First-principles data

Calculations on Cd2 S3 Se2 Zn3(100) [Imm2] (6.0 Å slab) with HSEsol+SOC yield a calculated band gap of 2.61 eV.

Calculations on Al4 Ga1 Sb3 Se3 [Pmm2] with r2SCAN yield a calculated band gap of 0.89 eV.

With HSE06, we obtain for Hf7 Zr3 [Immm] a calculated band gap of 0.00 eV.

Calculations on Ag4 Ca3 Sr1 [P4/mmm] with HSE06 yield a calculated band gap of 0.00 eV.

Calculations on In1 La2(001) [Pnma] (4.9 Å slab) with BLYP yield a calculated band gap of 0.00 eV.

With HSE12s, we obtain for Ta3Ni [Pm-3n] a calculated band gap of 0.00 eV.

Calculations on La4 S1 Se3 [Pm-3m] with r2SCAN yield a calculated band gap of 0.00 eV.

Calculations on a (10-10) slab of Rh1 Sb2 Sr6 (thickness t ≈ 8 Å (ordered-cell indices), Ca substitution at the outermost Sr sites) with PBEsol yield a calculated band gap of 0.00 eV.

Calculations on the (11-20) surface of BeHfSi [P63/mmc] (5.5 Å film) with r2SCAN yield a calculated band gap of 0.00 eV.

Calculations on the (100) surface of FeIrPt6 [I4/mmm] (5.8 Å film) with HSE06 yield a calculated band gap of 0.00 eV.

With HSE12s+SOC, we obtain for Ba3 Cu2 O5(010) [Immm] (6.1 Å slab) a calculated band gap of 1.08 eV.

Calculations on Ba3 O8 Sr3 Zr1 [C2/m] with GW (G₀W₀@HSE06) yield a calculated band gap of 4.80 eV.